Bi2Sb2S3Te3, Pb substituting for Sb (site 1 of 2) in a sheet, 1 in 4 by hybrid DFT (HSE06) -> computed largest energy gap near the Fermi level 0.917 eV, computed highest occupied to lowest unoccupied eigenvalue gap 0.000 eV
TiVS4 in P2/m by LDA (VWN) -> mean density of states in a window of roughly ±0.2 eV centred on EF 0.591 states/eV per atom
InGaSe2 in P6_3mc by PBE+D3(BJ) -> E_f -0.50 eV atom⁻¹
ScCu2InO4 in C2/m, (010) surface, 4.9 Å film by DFT (PBEsol) -> electron affinity χ 3.68 eV